{"formula": "Ti2IrZn", "sg": "P4/mmm, no. 123", "xc": "DFT-r2SCAN", "calculated band gap with SOC [eV]": 0.00}
{"formula": "Ba7SrTi8O24", "sg": "I4mm", "xc": "DFT-HSE06", "calculated band gap with SOC [eV]": 3.32}
{"formula": "HgIn4SnS8", "sg": "R3m", "xc": "DFT-HSE06", "calculated band gap with SOC [eV]": 0.00}
{"formula": "HfNi12Ga3", "sg": "P4/mmm, no. 123", "xc": "DFT-r2SCAN", "calculated band gap with SOC [eV]": 0.00}
{"formula": "Na5PoO6", "sg": "C2/m, no. 12", "xc": "DFT-r2SCAN", "calculated band gap with SOC [eV]": 0.00}
{"formula": "Ca2Zn2I", "sg": "P6_3/mmc, no. 194", "xc": "r2SCAN+rVV10", "calculated band gap with SOC [eV]": 0.00}
{"formula": "Ca2TaPt3Si4", "sg": "P-4m2, no. 115", "xc": "DFT-r2SCAN", "calculated band gap with SOC [eV]": 0.00}
{"formula": "CaPd2Sb2", "sg": "P4/nmm, no. 129", "xc": "DFT-HSE06", "calculated band gap with SOC [eV]": 0.00}
{"formula": "Ta8Ru", "sg": "I4/mmm, no. 139", "xc": "DFT-r2SCAN", "calculated band gap with SOC [eV]": 0.00}
{"formula": "Sb2AsP", "sg": "R3m, no. 160", "xc": "DFT-HSE06", "calculated band gap with SOC [eV]": 0.00}
{"formula": "Ag2Au7Al2", "sg": "Imm2, no. 44", "xc": "DFT-r2SCAN", "calculated band gap with SOC [eV]": 0.00}
{"formula": "MgNi2Ir", "sg": "Cmmm, no. 65", "xc": "DFT-r2SCAN", "calculated band gap with SOC [eV]": 0.00}
{"formula": "MnAu4Zn", "sg": "C2/m, no. 12", "xc": "DFT-r2SCAN", "calculated band gap with SOC [eV]": 0.00}
{"formula": "FrPbSb", "sg": "C2/m, no. 12", "xc": "r2SCAN+rVV10", "calculated band gap with SOC [eV]": 0.00}
{"formula": "CrNi2Pt", "sg": "I-4m2, no. 119", "xc": "DFT-r2SCAN", "calculated band gap with SOC [eV]": 0.00}
{"formula": "YCm3(PO4)4", "sg": "Cm, no. 8", "xc": "DFT-HSE06", "calculated band gap with SOC [eV]": 6.11}
{"formula": "YInSn", "sg": "P3m1, no. 156", "xc": "DFT-r2SCAN", "calculated band gap with SOC [eV]": 0.00}
{"formula": "CmS2", "sg": "P2_1/c, no. 14", "xc": "DFT-r2SCAN", "calculated band gap with SOC [eV]": 0.92}
{"formula": "ordered La3SnTe0.5Se1.5", "sg": "C2/m, no. 12", "xc": "DFT-HSE06", "calculated band gap with SOC [eV]": 0.00}
{"formula": "La9In5S21", "sg": "R3, no. 146", "xc": "DFT-HSE06", "calculated band gap with SOC [eV]": 2.83}
{"formula": "HfNi5P4", "sg": "Immm, no. 71", "xc": "DFT-r2SCAN", "calculated band gap with SOC [eV]": 0.00}
{"formula": "ordered Y2Ge0.25Si0.75Te", "sg": "R-3m, no. 166", "xc": "DFT-HSE06", "calculated band gap with SOC [eV]": 0.00}
{"formula": "EuAu2Ge2", "sg": "I4/mmm, no. 139", "xc": "DFT-r2SCAN", "calculated band gap with SOC [eV]": 0.00}
{"formula": "Mg2Pd4AuBi", "sg": "R-3m", "xc": "DFT-HSE06", "calculated band gap with SOC [eV]": 0.00}